[MVS] AlCoNiTi (space group P4/nmm): average DOS within approximately ±0.4 eV of the Fermi level = 0.756 states/eV per atom